HSE06 on r²SCAN geometries predicts that an O atom (bonded to 3 In and 1 Ga at 1.88 to 2.31 Å) in a-InGaZnO<sub>4</sub> obtained at a quenching rate of 3 K ps⁻¹ (melt-quench model no. 2, without defects) (remark: such values missed their lab check; a learned potential made the glass) has a quadrupole coupling C_Q of ¹⁷O of -3.04 MHz.